Simulation summary

## siloxane-bridged bare quartz SiO2(0001) (α phase), one impact of a neutral 50 eV Ar atom, incident along the normal, aimed at a point 0.1 Å from the highest Si atom, on a line that passes 1.57 Å from O at the top and 1.51 Å from O 0.1 Å below the top, slab at 0 K
r2SCAN molecular dynamics results
remark: one trajectory, not a mean
greatest depth of the Ar (below the host's highest atom, negative above it): -0.45 Å
closest approach of the projectile to any O atom: 1.80 Å
closest approach of the projectile to any Si atom: 1.35 Å
greatest recoil energy of any of the slab's Si atoms: 14.68 eV
greatest recoil energy of any of the slab's O atoms: 16.43 eV

## HfO2(-111) (monoclinic, fluorinated, 18.3 F/nm²), one impact of a neutral 50 eV Ar atom, incident at 75° from the normal, on a line that passes 1.62 Å from F 0.6 Å above the top and 1.93 Å from F 1.8 Å above the top, slab at 0 K
r2SCAN molecular dynamics results
remark: one trajectory, not a mean
greatest depth of the Ar (below the host's highest atom, negative above it): -2.30 Å
closest approach of the projectile to any F atom: 1.64 Å
closest approach of the projectile to any Hf atom: 2.84 Å
closest approach of the projectile to any O atom: 2.44 Å
greatest recoil energy of any of the slab's O atoms: 1.47 eV
greatest recoil energy of any of the slab's Hf atoms: 0.41 eV

## (100) face of TiN with no adsorbed species, one impact of a neutral 35 eV Ar atom, 0° incidence, aimed 0.1 Å from the midpoint of the widest opening between the uppermost atoms, line of flight 1.40 Å from a top-layer N atom and 1.58 Å from a second top-layer N atom, T_slab = 0 K
PBEsol molecular dynamics results
remark: not checked against measurements; one trajectory, not a mean
greatest depth of the Ar (below the host's highest atom, negative above it): 0.46 Å
greatest recoil energy of any of the slab's atoms: 6.05 eV

## β-Si3N4 (0001) with 6.0 NH2 and 6.0 NH per square nanometre, in which 6.0 NH2 per square nanometre have been exchanged for F, one impact of a neutral 25 eV Ar atom, incident along the surface normal, on a trajectory passing 0.14 Å from the H atom 0.7 Å above the top and 0.53 Å from the N atom 0.2 Å below the top, substrate at 0 K
r2SCAN molecular dynamics results
remark: one trajectory, not a mean
greatest depth of the Ar (below the host's highest atom, negative above it): -0.14 Å
closest approach of the projectile to any F atom: 2.44 Å
closest approach of the projectile to any H atom: 1.39 Å
closest approach of the projectile to any N atom: 1.86 Å
closest approach of the projectile to any Si atom: 2.43 Å